Formula	Symmetry	observed	Method	Result
Cu₂O	P2₁/m	Cu2O (Pn-3m): band gap = 2.0 eV (0 K)	DFT-r2SCAN	theoretical energy band gap 0.0 eV
Hf₄IrPd₃	Pm	-	DFT-r2SCAN	mean Bader charge on hafnium atoms 1.68 e; mean Bader charge on iridium atoms -2.16 e; mean Bader charge on palladium atoms -1.52 e
MnAu₃	P6₃/mmc	-	DFT-r2SCAN	Mn spin moment magnitude (with SOC) 4.35 μ_B
Rb₂TeS₂	Cmc2₁	-	r²SCAN+rVV10	V/N 32 A^3/atom